Calculated properties

compound & space group & case & method & remark & result \\
\hline
La5AuSn2 & Pbam & - & r²SCAN & - & lattice constant a 8.355 angstrom; unit-cell edge length b 13.02 angstrom; cell parameter along the c axis 4.883 angstrom; theoretical density 7.057 g/cm3; average nearest-neighbor distance ⟨d$_{NN}$⟩ 3.168 angstrom; minimum distance between any two atoms 3.021 angstrom \\
2H-tungsten(IV) telluride & - & titanium substituting for tungsten (Ti$_\text{W}$), 5.56% Ti doping & GGA-PBEsol & doubtful: the moment doesn't fit the electron count, so bands are partly filled on this k-mesh & net spin magnetic moment per cell 0.509 Bohr magnetons; highest spin magnetic moment among all atomic sites 0.161 Bohr magnetons \\
IrNaO$_{6}$Pb$_{2}$ & R3, No. 146 & neutral lead on the sodium site (Pb$_\text{Na}$), simulation box of 40 atoms & HSE & - & density of states within about 0.4 eV of the Fermi energy 0.263 states/eV per atom \\
Sr2CaAsPO8 & R3m & - & evGW@r2SCAN & - & theoretical band gap 8.39 eV \\
HfRu$_{2}$Si$_{2}$ & I4/mmm, No. 139 & germanium substituting for silicon (Ge$_\text{Si}$), substitution level 1/10 & r²SCAN & - & ΔE$_{sub}$ 0.89 eV \\
CoFe$_{5}$Mn$_{2}$ & R3m, No. 160 & nickel substituting for iron (Ni$_\text{Fe}$) (site 5 of 5), 5% Ni doping & r²SCAN & doubtful: the cells may be in different spin or electronic states, so their differences needn't come from the stated change & lattice constant a 2.620 angstrom; cell parameter along the c axis 50.40 angstrom; mean dopant-site bond length (CN = 12) 2.615 angstrom; per-atom volume change ΔV/V$_{0}$ 24.25 % \\
Co5Pt2Pd & I4/mmm & Ru substituting for Co (next to 6 Co, 2 Pd and 4 Pt), 1 in 20 & r²SCAN & - & mean dopant-site bond length (CN = 12) 2.657 angstrom \\
Te$_{2}$Ti$_{6}$Zn & P$\bar{6}$2m, No. 189 & (10$\bar{1}$0) face, 6.1 Å thin film & r2SCAN+rVV10+SOC & - & density of states within about 0.2 eV of the Fermi energy 1.568 states/eV per atom \\
NO$_{5}$V$_{2}$W & Pc, No. 7 & dopants on mutually distant sites & HSEsol & doubtful: it includes the strain energy of another functional's geometry & binding energy E$_{b}$ of the defect pair (negative for attraction) -0.038 eV \\
Ga$_{2}$SrYZn$_{2}$ & C2/m, No. 12 & lanthanum substituting for strontium (La$_\text{Sr}$), substitution level 1/4 & SevenNet-0 (machine-learned potential) & - & ΔE$_{sub}$ -0.32 eV \\
MgY3Zn4 & R-3m & In substituting for Mg, 1 in 4 & r2SCAN+rVV10 & doubtful: it includes the strain energy of another functional's geometry & ΔE$_{sub}$ -0.20 eV \\
Mn$_{3}$Ni$_{4}$Pt & Cmmm, No. 65 & - & GGA-PBEsol & - & V/N 11.9 Å3/atom \\
GeTi$_{5}$ & Cmmm, No. 65 & (1 0 0) face, 7.8 Å thin film & r²SCAN & - & vacuum work function 3.88 eV \\
Au$_{2}$TiZn$_{2}$ & Cmcm, No. 63 & (0 0 1) face, 4.3 Å thin film & rev-vdW-DF2 & - & vacuum work function 4.68 eV \\
AgAu$_{2}$Pd$_{4}$ & P1, No. 1 & neutral hydrogen interstitial (H$_\text{i}$), simulation box of 28 atoms & GGA-PBEsol & - & density of states within about 0.4 eV of the Fermi energy 0.952 states/eV per atom \\
SnTeS4 & - & neutral Sn vacancy in a sheet, 36-atom cell & rev-vdW-DF2 & - & E$_{vac}$ − E$_{CBM}$ 6.20 eV \\
Al6P4AsSb & Pm & neutral As interstitial, 48-atom cell & RS-DDH & - & theoretical widest gap in the density of states around E$_{F}$ 0.584 eV; theoretical E$_{LUMO}$ − E$_{HOMO}$ 0.366 eV; net spin magnetic moment per cell 1 Bohr magnetons; highest spin magnetic moment among all atomic sites 0.188 Bohr magnetons \\
Pb3O4 & Pbam & Lu substituting for Pb (site 2 of 2), 1 in 12 & r²SCAN & - & ΔE$_{sub}$ -4.43 eV \\
Al$_{3}$Ca$_{2}$Ga$_{4}$Zn & C222, No. 21 & - & GGA-PBEsol & - & density of states within about 0.4 eV of the Fermi energy 0.231 states/eV per atom \\
ordered Si$_{0.5}$Ge$_{0.5}$O$_{2}$ & Cmmm, No. 65 & antimony substituting for silicon (Sb$_\text{Si}$), substitution level 1/4 & GGA-PBEsol & - & lattice constant a 6.277 angstrom; unit-cell edge length b 6.251 angstrom; cell parameter along the c axis 2.875 angstrom; mean dopant-site bond length (CN = 6) 2.029 angstrom; per-atom volume change ΔV/V$_{0}$ 8.036 % \\
tetragonal perovskite potassium metaniobate & - & antimony substituting for niobium (Sb$_\text{Nb}$), 12.5% Sb doping & HSE & doubtful: the cells may differ in a second way, such as a distortion that only some of them made, so their differences needn't come from the stated change & lattice constant a 3.993 angstrom; cell parameter along the c axis 4.014 angstrom; mean dopant-site bond length (CN = 6) 1.999 angstrom; per-atom volume change ΔV/V$_{0}$ -1.255 % \\
RbGeBr2I & P21/m & neutral I vacancy, 30-atom cell, from the pure elements & LDA & doubtful: it includes the strain energy of another functional's geometry & E$_{form}$ 2.74 eV \\
HgCN$_{2}$ (mercuric cyanamide) & P2$_{1}$/c, No. 14 & bismuth substituting for mercury (Bi$_\text{Hg}$), substitution level 1/8 & rVV10 & doubtful: a label or description may not fit the structure that was computed & mean dopant-site bond length (CN = 2) 2.384 angstrom \\
Co$_{2}$MgNb & - & (110) slab, with a thickness of about 11 Å & LDA & - & density of states within about 0.2 eV of the Fermi energy 0.779 states/eV per atom; highest spin magnetic moment among all atomic sites 0.000 Bohr magnetons \\
Heusler Fe$_{2}$MnSi & - & - & GGA-PBEsol & - & density of states within about 0.4 eV of the Fermi energy 0.822 states/eV per atom; highest spin magnetic moment among all atomic sites 2.430 Bohr magnetons \\
Mg$_{12}$S$_{10}$SeTe & C2, No. 5 & - & HSE & - & theoretical density 2.384 g/cm3; average nearest-neighbor distance ⟨d$_{NN}$⟩ 2.471 angstrom; lattice constant a 11.53 angstrom; unit-cell edge length b 11.52 angstrom; cell parameter along the c axis 9.063 angstrom; β (conventional cell) 108.5 ° \\
CoGe$_{4}$Ir$_{2}$PtSi$_{4}$ & P2/m, No. 10 & - & GGA-PBEsol & - & density of states within about 0.4 eV of the Fermi energy 0.310 states/eV per atom; ΔE$_{mix}$ vs. R$\bar{3}$m IrPtGe$_{2}$Si$_{2}$ and R$\bar{3}$m IrCoGe$_{2}$Si$_{2}$ 2.969 meV/atom \\
AgAu$_{2}$Ca$_{2}$In$_{3}$Y & Cm, No. 8 & hafnium substituting for calcium (Hf$_\text{Ca}$), substitution level 1/6 & GGA-PBEsol & - & density of states within about 0.4 eV of the Fermi energy 0.456 states/eV per atom \\
ordered Rb$_{0.5}$K$_{0.5}$ClF$_{6}$ & R$\bar{3}$, No. 148 & - & r²SCAN & - & theoretical density 3.046 g/cm3; average nearest-neighbor distance ⟨d$_{NN}$⟩ 1.935 angstrom; lattice constant a 7.435 angstrom; cell parameter along the c axis 14.47 angstrom; average distance from K to its 12 nearest neighbors 2.894 angstrom; average distance from Rb to its 12 nearest neighbors 2.960 angstrom \\
N$_{2}$TeZr$_{2}$ & P$\bar{3}$m1, No. 164 & tantalum substituting for zirconium (Ta$_\text{Zr}$), substitution level 1/12 & GGA-PBEsol & - & density of states within about 0.4 eV of the Fermi energy 0.152 states/eV per atom \\
Ir5InAl4 & P4/mmm & - & TM & - & density of states within about 0.4 eV of the Fermi energy 0.221 states/eV per atom \\
BaIn & Cmcm, No. 63 & (0 1 0) face, 12.4 Å thin film & r²SCAN & - & average nearest-neighbor distance ⟨d$_{NN}$⟩ 3.389 angstrom; slab thickness between the outermost nuclei 10.93 angstrom; minimum distance between any two atoms 3.189 angstrom \\